First-principles data

Formula; Symmetry; Functional; Cohesive energy missed by the RPA [eV/atom]
LiAl(CN₂)₂; Pbcn, orthorhombic; derived from diffusion Monte Carlo on cohesion (with LDA's fixed nodes) and from the RPA on formation and cohesion (on r2SCAN's orbitals); 0.31
Li₂CaC₄; Pnma, orthorhombic; derived from diffusion Monte Carlo on cohesion (with LDA's fixed nodes) and from the RPA on formation and cohesion (on r2SCAN's orbitals); 0.32